Simulation summary

formula; symmetry; case; functional; remark; result
hexagonal NbBiTe4; P-6m2; -; PBE; doubtful: it includes the strain energy of another functional's geometry; ΔEf -0.12 eV atom⁻¹
ordered AlSe0.5S0.5; -; atomically thin sheet; PW91; -; calculated lowest direct band-gap energy E_dir 2.691 eV
orthorhombic Sn2AuNi5; Amm2; -4.5% uniaxial strain along [010], other dimensions held; PBEsol; -; "nearest-neighbor distance averaged over all atoms 2.545 angstrom; shortest Ni–X distance (X in the first shell) 2.531 angstrom; longest Ni–neighbour distance in the first coordination sphere 2.724 angstrom"
Na2LiCrO3; P42/mnm; -; PBE+U; -; magnetization M 0.00 μB per atom